According to LDA, the (001) surface plane of TiCuB (space group Cmcm) (4.5 Å film) (remark: doubtful: it includes the strain energy of another functional's geometry) has a specific surface energy of 3.21 J/m^2.
At the optPBE-vdW level, Mg2MnSe3 (space group Imm2) (remark: not the ground state; doubtful) shows a harmonic mean of the directional hole effective masses of 0.513 m_e.